First-principles data

When the gas-phase abstraction Mo(PhEt)2 + H → Mo(cyclo[C(CHCH3)CHCHCHCHCH])(PhEt) + H2 (PhEt: ethylbenzene) is calculated with ωB97X-D3(BJ), the molar activation entropy from infinitely separated reactants along the doublet reaction path at 1 bar and 298 K is -88.2 J/(mol K) and the ΔZPVE from the separated reactants to the doublet TS is -6.3 kJ mol⁻¹.
When the gas-phase ligand exchange SiH2I2 + SiH3N(CH3)2 → SiHI2N(CH3)2 + SiH4 is calculated with ωB97X-D3(BJ), the Δ‡S at 298 K and 1 bar (singlet PES, referenced to separated reactants) is -199.7 J/(mol K) and the ZPE correction to the singlet barrier height measured from the isolated reactants is 7.7 kJ mol⁻¹.